## B2 Ca3 Pd1 Pt6 (C2/m, monoclinic), neutral calcium vacancy (V_Ca) (20-fold site), simulation box of 36 atoms
r2SCAN results
average outward breathing displacement of the defect's nearest neighbours: -0.042 Å
max. displacement of host atoms: 0.454 Å

## Sc2VC2 (C2/c), (010) surface, 19.3 Å film
AM05 results
remark: doubtful: it includes the strain energy of another functional's geometry
surface energy per unit area: 2.34 J/m2

## Br2 Cd1, substitutional zinc on the cadmium site (Zn_Cd) in a sheet, site fraction 1/12
r2SCAN results
energy of substitution: 0.35 eV

## In1 Pd14 Zr1 (P4/mmm, tetragonal)
r2SCAN results
density of states within about 0.4 eV of the Fermi energy: 0.974 states/eV per atom

## B1 Pd6 Zn2(111) slab (Fm-3m, cubic), 18.3-Å-thick slab
r2SCAN results
vacuum work function: 4.73 eV

## N6 V1 W5 (P-6m2, hexagonal), neutral tungsten vacancy (Vac_W) (site 3 of 3), simulation box of 48 atoms
PBEsol+DMFT results
long-time d-shell moment in the paramagnet (maximum over sites): 0.127 μ_B
largest unscreened (instantaneous) d-shell local moment: 1.721 μ_B

## Mo2 S3 Se5 V2 (Pm, monoclinic)
r2SCAN+D3(BJ)-ATM results
density of states within about 0.4 eV of the Fermi energy: 0.491 states/eV per atom

## In1 Nb1 Zr2(110) slab (P4/mmm, tetragonal), 12.4-Å-thick slab
r2SCAN+D3(BJ) results
vacuum work function: 4.27 eV

## Mg2 Pd1 Sc1 (F-43m, cubic)
r2SCAN results
V/N: 18.8 Å3/atom

## InAlBSb3 (Cm)
SevenNet-l3i5 (machine-learned potential) results
V/N: 27.4 Å3/atom

## Bi1 O2 S4 Sb3 (Cm, monoclinic)
r2SCAN results
excess enthalpy over a mechanical mixture of C2/m Bi2OS2 and C2/m Sb2OS2: 23.05 meV/atom

## Ca1 Cs2 I4 (I4/mmm, tetragonal), substitutional bromine on the iodine site (Br_I) (2-fold site), site fraction 1/20
r2SCAN results
unit cell dimension a: 6.132 Å
lattice constant c: 19.15 Å
average distance from the impurity site to its closest neighbour: 2.835 Å
volume change per atom: -0.702 %

## Al2 Cu9 Ga1 (P4/mmm, tetragonal), substitutional cadmium on the aluminum site (Cd_Al), site fraction 1/8
PBEsol results
energy of substitution: 1.04 eV

## L21 TiPd2Al, substitutional scandium on the titanium site (Sc_Ti), site fraction 1/8
r2SCAN results
unit cell dimension a: 6.228 Å
⟨d⟩ from the doped site to its 8 NNs: 2.776 Å
volume change per atom: 0.825 %

## Si3Ge5 (Cm)
r2SCAN results
remark: doubtful
alloy formation energy referenced to the P63/mmc phases of silicon and germanium: 12.91 meV/atom

## Al2 La3 Mg1(110) slab (P4/mmm, tetragonal), 5.3-Å-thick slab
PET-MAD-S 1.6 (machine-learned potential) results
surface energy per unit area: 0.89 J/m2